DFT results

At the a collision-limit estimate on r2SCAN-D4//PBE0-D3(BJ) level, the gas-phase reaction Zr(iBu)4 → Zr(iBu)3 + iBu (remark: not checked against measurements) shows a log10 of an upper bound on the high-pressure rate constant in s⁻¹ (200 °C) of -10.0, a log10 of an upper bound on the high-pressure rate constant in s⁻¹ (300 °C) of -4.6 and a log10 of an upper bound on the high-pressure rate constant in s⁻¹ (400 °C) of -0.8. According to a collision-limit estimate on ωB97M-V//PBE0-D3(BJ), the gas-phase reaction MnBr(CO)5 → MnBr(CO)4 + CO (remark: not checked against measurements) has a log10 of an upper bound on the high-pressure rate constant in s⁻¹ (200 °C) of 6.3, a log10 of an upper bound on the high-pressure rate constant in s⁻¹ (300 °C) of 8.4 and a log10 of an upper bound on the high-pressure rate constant in s⁻¹ (400 °C) of 9.9. According to a collision-limit estimate on PBE0-D3(BJ), the gas-phase reaction [ScH3]2 → 2 ScH3 (remark: not checked against measurements) has a log10 of an upper bound on the high-pressure rate constant in s⁻¹ (200 °C) of -10.6, a log10 of an upper bound on the high-pressure rate constant in s⁻¹ (300 °C) of -5.5 and a log10 of an upper bound on the high-pressure rate constant in s⁻¹ (400 °C) of -1.8. At the a collision-limit estimate on CCSD(T)//PBE0-D3(BJ) level, the gas-phase reaction [In(OMe)3]2 → 2 In(OMe)3 (remark: not checked against measurements) shows a log10 of an upper bound on the high-pressure rate constant in s⁻¹ (200 °C) of -6.3, a log10 of an upper bound on the high-pressure rate constant in s⁻¹ (300 °C) of -1.9 and a log10 of an upper bound on the high-pressure rate constant in s⁻¹ (400 °C) of 1.2. According to a collision-limit estimate on PBE0-D3(BJ), the gas-phase reaction HfCl(NH2)3 → HfCl(NH2)2 + NH2 (remark: not checked against measurements) has a log10 of an upper bound on the high-pressure rate constant in s⁻¹ (200 °C) of -29.0, a log10 of an upper bound on the high-pressure rate constant in s⁻¹ (300 °C) of -20.8 and a log10 of an upper bound on the high-pressure rate constant in s⁻¹ (400 °C) of -15.1. According to a collision-limit estimate on ωB97M-V//PBE0-D3(BJ), the gas-phase reaction In(NCO)3 → In(NCO)2 + NCO (remark: not checked against measurements) has a log10 of an upper bound on the high-pressure rate constant in s⁻¹ (200 °C) of -19.4, a log10 of an upper bound on the high-pressure rate constant in s⁻¹ (300 °C) of -12.7 and a log10 of an upper bound on the high-pressure rate constant in s⁻¹ (400 °C) of -8.0. According to a collision-limit estimate on PBE0-D3(BJ), the gas-phase reaction ZnCl(Me-amd) → ZnCl + Me-amd (Me-amd: N,N'-dimethylacetamidinato) (remark: not checked against measurements) has a log10 of an upper bound on the high-pressure rate constant in s⁻¹ (200 °C) of -19.5, a log10 of an upper bound on the high-pressure rate constant in s⁻¹ (300 °C) of -12.8 and a log10 of an upper bound on the high-pressure rate constant in s⁻¹ (400 °C) of -8.2. At the a collision-limit estimate on PBE0-D3(BJ) level, the gas-phase reaction MoF(OH)4 → Mo(OH)4 + F (remark: not checked against measurements) shows a log10 of an upper bound on the high-pressure rate constant in s⁻¹ (200 °C) of -30.6, a log10 of an upper bound on the high-pressure rate constant in s⁻¹ (300 °C) of -22.1 and a log10 of an upper bound on the high-pressure rate constant in s⁻¹ (400 °C) of -16.2. According to a collision-limit estimate on ωB97M-V//PBE0-D3(BJ), the gas-phase reaction [GaH]2 → 2 GaH (remark: not checked against measurements) has a log10 of an upper bound on the high-pressure rate constant in s⁻¹ (200 °C) of 3.9, a log10 of an upper bound on the high-pressure rate constant in s⁻¹ (300 °C) of 6.0 and a log10 of an upper bound on the high-pressure rate constant in s⁻¹ (400 °C) of 7.4. According to a collision-limit estimate on ωB97M-V//PBE0-D3(BJ), the gas-phase reaction Al(OH)2 → Al(OH) + OH (remark: not checked against measurements) has a log10 of an upper bound on the high-pressure rate constant in s⁻¹ (200 °C) of -17.2, a log10 of an upper bound on the high-pressure rate constant in s⁻¹ (300 °C) of -11.3 and a log10 of an upper bound on the high-pressure rate constant in s⁻¹ (400 °C) of -7.1. According to a collision-limit estimate on ωB97M-V//PBE0-D3(BJ), the gas-phase reaction SiH3(OtBu) → SiH2(OtBu) + H (remark: not checked against measurements) has a log10 of an upper bound on the high-pressure rate constant in s⁻¹ (200 °C) of -26.0, a log10 of an upper bound on the high-pressure rate constant in s⁻¹ (300 °C) of -18.5 and a log10 of an upper bound on the high-pressure rate constant in s⁻¹ (400 °C) of -13.2. According to a collision-limit estimate on ωB97M-V//PBE0-D3(BJ), the gas-phase reaction CoBr3 → CoBr2 + Br (remark: not checked against measurements; unsure, as CCSD(T) disagrees) has a log10 of an upper bound on the high-pressure rate constant in s⁻¹ (200 °C) of 5.2, a log10 of an upper bound on the high-pressure rate constant in s⁻¹ (300 °C) of 7.0 and a log10 of an upper bound on the high-pressure rate constant in s⁻¹ (400 °C) of 8.3. According to a collision-limit estimate on CCSD(T)//PBE0-D3(BJ), the gas-phase reaction Li(mmp) → Li + mmp (mmp: 1-methoxy-2-methyl-2-propoxo) (remark: not checked against measurements) has a log10 of an upper bound on the high-pressure rate constant in s⁻¹ (200 °C) of -30.3, a log10 of an upper bound on the high-pressure rate constant in s⁻¹ (300 °C) of -22.1 and a log10 of an upper bound on the high-pressure rate constant in s⁻¹ (400 °C) of -16.3. At the a collision-limit estimate on ωB97M-V//PBE0-D3(BJ) level, the gas-phase reaction BF3(PMe3) → BF3 + PMe3 (remark: not checked against measurements) shows a log10 of an upper bound on the high-pressure rate constant in s⁻¹ (200 °C) of 11.0, a log10 of an upper bound on the high-pressure rate constant in s⁻¹ (300 °C) of 12.2 and a log10 of an upper bound on the high-pressure rate constant in s⁻¹ (400 °C) of 13.0. At the a collision-limit estimate on ωB97M(2)//PBE0-D3(BJ) level, the gas-phase reaction InMeCl2 → InMeCl + Cl (remark: not checked against measurements) shows a log10 of an upper bound on the high-pressure rate constant in s⁻¹ (200 °C) of -25.3, a log10 of an upper bound on the high-pressure rate constant in s⁻¹ (300 °C) of -17.8 and a log10 of an upper bound on the high-pressure rate constant in s⁻¹ (400 °C) of -12.6. According to a collision-limit estimate on r2SCAN-D4//PBE0-D3(BJ), the gas-phase reaction [GeBr2]2 → 2 GeBr2 (remark: not checked against measurements) has a log10 of an upper bound on the high-pressure rate constant in s⁻¹ (200 °C) of 9.6, a log10 of an upper bound on the high-pressure rate constant in s⁻¹ (300 °C) of 11.2 and a log10 of an upper bound on the high-pressure rate constant in s⁻¹ (400 °C) of 12.3. According to a collision-limit estimate on ωB97M-V//PBE0-D3(BJ), the gas-phase reaction TaF4(NCO) → TaF4 + NCO (remark: not checked against measurements) has a log10 of an upper bound on the high-pressure rate constant in s⁻¹ (200 °C) of -29.0, a log10 of an upper bound on the high-pressure rate constant in s⁻¹ (300 °C) of -20.6 and a log10 of an upper bound on the high-pressure rate constant in s⁻¹ (400 °C) of -14.7. At the a collision-limit estimate on ωB97M-V//PBE0-D3(BJ) level, the gas-phase reaction InH2(vinyl) → InH2 + vinyl (remark: not checked against measurements) shows a log10 of an upper bound on the high-pressure rate constant in s⁻¹ (200 °C) of -15.6, a log10 of an upper bound on the high-pressure rate constant in s⁻¹ (300 °C) of -9.8 and a log10 of an upper bound on the high-pressure rate constant in s⁻¹ (400 °C) of -5.7. According to a collision-limit estimate on ωB97M(2)//PBE0-D3(BJ), the gas-phase reaction SiCpH3 → SiCpH2 + H (remark: not checked against measurements) has a log10 of an upper bound on the high-pressure rate constant in s⁻¹ (200 °C) of -25.5, a log10 of an upper bound on the high-pressure rate constant in s⁻¹ (300 °C) of -18.1 and a log10 of an upper bound on the high-pressure rate constant in s⁻¹ (400 °C) of -12.8. At the a collision-limit estimate on PBE0-D3(BJ) level, the gas-phase reaction GeCl2(PH3) → GeCl2 + PH3 (remark: not checked against measurements) shows a log10 of an upper bound on the high-pressure rate constant in s⁻¹ (200 °C) of 11.5, a log10 of an upper bound on the high-pressure rate constant in s⁻¹ (300 °C) of 12.4 and a log10 of an upper bound on the high-pressure rate constant in s⁻¹ (400 °C) of 13.1. According to a collision-limit estimate on PBE0-D3(BJ), the gas-phase reaction AlF3 → AlF2 + F (remark: not checked against measurements) has a log10 of an upper bound on the high-pressure rate constant in s⁻¹ (200 °C) of -50.4, a log10 of an upper bound on the high-pressure rate constant in s⁻¹ (300 °C) of -38.5 and a log10 of an upper bound on the high-pressure rate constant in s⁻¹ (400 °C) of -30.2. According to a collision-limit estimate on CCSD(T)//PBE0-D3(BJ), the gas-phase reaction Cr(CO)5(N2) → Cr(CO)4(N2) + CO (remark: not checked against measurements) has a log10 of an upper bound on the high-pressure rate constant in s⁻¹ (200 °C) of 0.5, a log10 of an upper bound on the high-pressure rate constant in s⁻¹ (300 °C) of 3.7 and a log10 of an upper bound on the high-pressure rate constant in s⁻¹ (400 °C) of 5.9. According to a collision-limit estimate on CCSD(T)//PBE0-D3(BJ), the gas-phase reaction BMe3(NHMe2) → BMe3 + HNMe2 (remark: not checked against measurements) has a log10 of an upper bound on the high-pressure rate constant in s⁻¹ (200 °C) of 10.6, a log10 of an upper bound on the high-pressure rate constant in s⁻¹ (300 °C) of 12.1 and a log10 of an upper bound on the high-pressure rate constant in s⁻¹ (400 °C) of 13.1. At the a collision-limit estimate on ωB97M(2)//PBE0-D3(BJ) level, the gas-phase reaction MoMe5 → MoMe4 + Me (remark: not checked against measurements) shows a log10 of an upper bound on the high-pressure rate constant in s⁻¹ (200 °C) of 2.4, a log10 of an upper bound on the high-pressure rate constant in s⁻¹ (300 °C) of 5.1 and a log10 of an upper bound on the high-pressure rate constant in s⁻¹ (400 °C) of 7.0.